Simulation summary

Q: What does r2SCAN+U give for NpAc₂O₆ (Pnnm)?
A: The formation energy is -3.45 eV/atom.

Task: estimate the DFT (r2SCAN) result for Sr8Pd3Ag2 (Cmmm).
Answer: absorption of a small sphere in water (400 to 700 nm) 47 μm²/μm³ and absorption of a small sphere in water (700 to 1350 nm) 6.8 μm²/μm³

Task: estimate the DFT (r2SCAN) result for Nb2Mo3 (P4/mmm).
Answer: width of hyperbolic range 0.00 eV and mean interband ε2 from 800 to 2500 nm 33

Task: estimate the DFT (r2SCAN) result for PtRuScY (P4mm).
Answer: plasma frequency 3.96 eV, rms Fermi velocity 6.64 ×10⁵ m/s, resistivity times mean free path 22.6 ×10⁻¹⁶ Ω m², lowest plasma frequency 3.27 eV, highest plasma frequency 5.05 eV and resistivity times mean free path along best axis 15.7 ×10⁻¹⁶ Ω m²

Task: estimate the DFT (r2SCAN) result for V3WMo (C2/m).
Answer: wavelength (dip in reflectance) 410 nm and reflectance (dip in reflectance) 54 %

Q: What does r2SCAN+rVV10 give for HgMg₄I₈ (C2/m)?
A: The mean Bader charge (Mg) is 1.68 e, the mean Bader charge (Hg) is -0.01 e and the mean Bader charge (I) is -0.84 e.

Q: What does DFT (r2SCAN) give for CuRhMg₄La₂ (Amm2)?
A: The elastic constant (C44) is 20.9 GPa, the elastic constant (C55) is 32.8 GPa and the elastic constant (C66) is 47.1 GPa.

Q: What does DFT (r2SCAN) give for InNi₉Ti₂ (P4/mmm)?
A: The field gradient Vzz (Ti) is 0.25 ×10²¹ V/m², the field gradient's asymmetry (Ti) is 0.00, the quadrupole coupling size (Ti) is 1.48 MHz, the highest NQR line (Ti) is 0.318 MHz, the field gradient Vzz (In) is 1.36 ×10²¹ V/m² and the field gradient's asymmetry (In) is 0.00.